## CH3CC(O)CHC/Ru(0001) adsorption system
r2SCAN+rVV10//rev-vdW-DF2 results
remark: the same calculation in rev-vdW-DF2 missed its lab check
formation energy (against CH4(g), H2O(g) and H2(g)): 5.21 eV

## F occupying the oxygen site in underdense a-InGaZnO4 (ρ = 4.75 g cm⁻³), where the host O had bonds of 1.82 Å to Ga and 2.15 and 2.16 Å to In, Fermi level at the bottom of the conduction band, with respect to 1/2 F2 and 1/2 O2
DFT-r2SCAN results
remark: a learned potential made the glass; not checked against measurements; one site in one model; includes a lasting rearrangement of the glass
formation energy (charge -1): -0.15 eV